Simulation summary

| crystal | symmetry | system | method | calculated energy band gap [eV] |
|---|---|---|---|---|
| SnPb<sub>4</sub>Se<sub>2</sub>Te<sub>3</sub> | R-3m, No. 166 | - | PBEsol | 0.25 |
| ordered Mg<sub>0.5</sub>Cd<sub>0.5</sub>Te | Amm2, No. 38 | +3% [010] uniaxial strain, lateral dimensions fixed | r2SCAN | 1.75 |